Simulation summary

Formula & Space group & Case & Method & Remark & Result \\
\hline
cubic F & I$\bar{4}$3m, cubic & - & HSE06+D3 & doubtful & m$_{h}$* (harmonic average over directions) 6.676 mₑ \\
CaReF6 & R-3 & - & SevenNet-0 (machine-learned potential) & doubtful & volume per atom 19 A^3/atom \\
monoclinic Br4 Li1 Y1 & P2/m, monoclinic & +2% axial strain along [010] at fixed cross-section & HSEsol & - & calculated minimum direct band gap 4.290 eV \\
Bi3InS6 & R-3m & R-3m order with 17% unlike pairs & r2SCAN+D3(BJ) & - & volume per atom 25 A^3/atom \\